DFT results

GeNiPtSi (Pmm2, no. 25) / SevenNet-0 (machine-learned potential) / GH 36.07 GPa / Hill Young's modulus EH 101.9 GPa / Poisson's ratio (Voigt–Reuss–Hill average) 0.412 / longitudinal wave velocity of the polycrystalline aggregate 4.786 km/s / transverse elastic wave velocity in the polycrystal 1.848 km/s / elastic-constant Debye temperature TD 259.3 K
GeHgLi2S2Te2 (C2, no. 5) / DFT-r2SCAN / lowest zone-center optical phonon frequency (negative if imaginary) 39.84 cm-1 / average electronic part of the relative permittivity 7.166 / directionally averaged long-wavelength refractive index 2.677
intermetallic Ni2Al3 (P6_3/mmc, no. 194), in the Ni2Si3 lattice / DFT (LDA) / mean density of states in a window of roughly ±0.2 eV centred on EF 0.480 states/eV per atom
Al3PAs2 (I-4m2) / DFT-PBEsol / cell volume per atom 22.1 Å3/atom
HfPtSSe3 (P3m1), +4.5% biaxial strain in the (0001) plane, other dimensions held / HSE06+D3 (remark: without LO-TO splitting) / highest-frequency Γ mode without LO–TO splitting 283 cm-1
AlAs2Ga3N2 (Cmm2, no. 35) / PET-OMAD-S (machine-learned potential) / formation energy per atom -0.28 eV/atom
Mg4GaNbO8 (F-43m) / DFT-PBEsol / bulk modulus K 154 GPa
Sn2GePb5 (Cmm2) / DFT-PBEsol / cell volume per atom 37.1 Å3/atom
copper indium aluminum oxide Cu2InAlO4 (C2/m, no. 12) / DFT-r2SCAN / bulk modulus K 159 GPa
dhcp Pd (P63/mmc), +1.6% uniaxial strain along [11-20] / HSE12s (remark: without LO-TO splitting) / highest-frequency Γ mode without LO–TO splitting 223 cm-1
Zn3SeTe2 (P63mc) / r2SCAN50 / computed direct band gap 3.995 eV
InGa3As2Sb2 (R3m) / DFT-PBEsol / bulk modulus K 54 GPa
intermetallic WTi4 (C2/m, no. 12) / PET-OMAD-S (machine-learned potential) / cell volume per atom 16.2 Å3/atom
Sc2InGaN4 (R3m) / AM05 (remark: doubtful: it includes the strain energy of another functional's geometry) / formation energy per atom -0.91 eV/atom
calcium magnesium palladium germanide CaMgPd2Ge2 (P-3m1, no. 164) / DFT-r2SCAN / mass per unit volume 6.186 g/cc / mean NN distance 2.673 Å / unit cell dimension a 4.330 Å / c-axis length 6.984 Å / mean Ge-site bond distance (CN = 10) 2.862 Å
intermetallic PdAuNiSn2 (P3m1, no. 156), +1% isotropic strain within the (10-10) plane / DFT-r2SCAN / mean density of states in a window of roughly ±0.2 eV centred on EF 0.369 states/eV per atom / E(ε) − E(0) 1.198 meV/atom / average in-plane normal stress (+ tensile, − compressive) 1.177 GPa